DFT results

o-Hf0.5Zr0.5O2 (Pca2₁, polar), in-plane lattice fixed to the polar phase's (001) plane at -3% biaxial strain, most stable orientation of this phase, one Hf16Zr16O64 special quasirandom structure by r2SCAN (remark: not checked against measurements) => shortest lattice parameter of the pseudocubic cell 4.899 angstrom, intermediate pseudocubic lattice parameter 5.109 angstrom, largest pseudocubic lattice parameter 5.320 angstrom
HfO2 in the tetragonal P42/nmc structure with Al replacing 6.25% of the cations, charge-balanced by vacancies on 1.56% of the O sites, in-plane lattice fixed to the polar phase's (001) plane at 0% biaxial strain, most stable orientation of this phase, one Hf30Al2O63 special quasirandom structure by r2SCAN (remark: not checked against measurements; the tetragonal cell is distorted, and is tetragonal only on average) => shortest lattice parameter of the pseudocubic cell 5.010 angstrom, intermediate pseudocubic lattice parameter 5.064 angstrom, largest pseudocubic lattice parameter 5.244 angstrom
Hf0.5Zr0.5O2 in the tetragonal P42/nmc structure with La replacing 6.25% of the cations, charge-balanced by vacancies on 1.56% of the O sites, in-plane lattice fixed to the polar phase's (111) plane at -2% biaxial strain, most stable orientation of this phase, one Hf15Zr15La2O63 special quasirandom structure by r2SCAN+rVV10 (remark: not checked against measurements; the tetragonal cell is distorted, and is tetragonal only on average) => shortest lattice parameter of the pseudocubic cell 5.105 angstrom, intermediate pseudocubic lattice parameter 5.111 angstrom, largest pseudocubic lattice parameter 5.243 angstrom
non-polar orthorhombic (Pbcn) HfO2 with Er on 6.25% of the cation sites and compensating vacancies on 1.56% of the O sites, stress-free, one quasi-random Hf30Er2O63 cell by r2SCAN+rVV10 (remark: not checked against measurements) => shortest lattice parameter of the pseudocubic cell 4.954 angstrom, intermediate pseudocubic lattice parameter 5.201 angstrom, largest pseudocubic lattice parameter 5.653 angstrom
tetragonal (P42/nmc) ZrO2 with La on 12.5% of the cation sites and compensating vacancies on 3.12% of the O sites, with the dopants filling adjacent cation planes in turn, normal to the polar phase's a axis, stress-free, Zr28La4O62 cell by LDA (remark: not checked against measurements; the tetragonal cell is distorted, and is tetragonal only on average) => shortest lattice parameter of the pseudocubic cell 5.094 angstrom, intermediate pseudocubic lattice parameter 5.136 angstrom, largest pseudocubic lattice parameter 5.148 angstrom
antipolar Pbca phase of Hf0.5Zr0.5O2 with 6.25% of the cations replaced by La, another 6.25% by Sc and 3.12% of the O atoms removed for charge compensation, zero stress, one Hf14Zr14La2Sc2O62 special quasirandom structure (SQS) by PBEsol (remark: not checked against measurements) => shortest lattice parameter of the pseudocubic cell 5.026 angstrom, intermediate pseudocubic lattice parameter 5.110 angstrom, largest pseudocubic lattice parameter 5.250 angstrom
monoclinic (P21/c) ZrO2 with Sr on 3.12% of the cation sites and W on 3.12% of the cation sites, stress-free, one quasi-random Zr30SrWO64 cell by LDA (remark: not checked against measurements) => shortest lattice parameter of the pseudocubic cell 5.094 angstrom, intermediate pseudocubic lattice parameter 5.193 angstrom, largest pseudocubic lattice parameter 5.231 angstrom
monoclinic (P21/c) HfO2 with Ce on 6.25% of the cation sites, clamped to the polar phase's (111) plane at -2% biaxial strain, in its own lowest orientation, one quasi-random Hf30Ce2O64 cell by r2SCAN+rVV10 (remark: not checked against measurements; the monoclinic phase is strongly distorted) => shortest lattice parameter of the pseudocubic cell 5.039 angstrom, intermediate pseudocubic lattice parameter 5.160 angstrom, largest pseudocubic lattice parameter 5.352 angstrom
Ti:Hf0.5Zr0.5O2 in the non-polar Pbcn phase, 6.25% Ti on cation sites, in-plane lattice fixed to the polar phase's (001) plane at 0% biaxial strain, most stable orientation of this phase, one Hf15Zr15Ti2O64 special quasirandom structure by r2SCAN (remark: not checked against measurements) => shortest lattice parameter of the pseudocubic cell 5.031 angstrom, intermediate pseudocubic lattice parameter 5.265 angstrom, largest pseudocubic lattice parameter 5.614 angstrom
polar orthorhombic HfO2 (space group 29) with a cation-site Ti fraction of 6.25%, in-plane lattice fixed to the polar phase's (001) plane at -3% biaxial strain, most stable orientation of this phase, one Hf30Ti2O64 special quasirandom structure by r2SCAN (remark: not checked against measurements) => shortest lattice parameter of the pseudocubic cell 4.861 angstrom, intermediate pseudocubic lattice parameter 5.085 angstrom, largest pseudocubic lattice parameter 5.291 angstrom
antipolar orthorhombic ZrO2 (space group Pbca) with substitutional molybdenum at 6.25% of cation sites and charge-compensating vacancies at 3.12% of cation sites, zero stress, one Zr29Mo2O64 special quasirandom structure (SQS) by r2SCAN (remark: not checked against measurements) => shortest lattice parameter of the pseudocubic cell 5.025 angstrom, intermediate pseudocubic lattice parameter 5.090 angstrom, largest pseudocubic lattice parameter 5.256 angstrom
monoclinic (P21/c) HfO2 with Ni on 6.25% of the cation sites and compensating vacancies on 3.12% of the O sites, stress-free, one quasi-random Hf30Ni2O62 cell by r2SCAN+rVV10 (remark: not checked against measurements) => shortest lattice parameter of the pseudocubic cell 5.098 angstrom, intermediate pseudocubic lattice parameter 5.157 angstrom, largest pseudocubic lattice parameter 5.269 angstrom